First-principles data

Q: What does r²SCAN give for interstitial boron in zincblende zinc monosulfide?
A: The r_min(B–S), charge state q = +3 is 1.83 angstrom, the r_min(B–S), charge state q = +1 is 1.65 angstrom, the r_min(B–S), charge state q = 0 is 1.72 angstrom and the r_min(B–S), charge state q = -1 is 1.78 angstrom.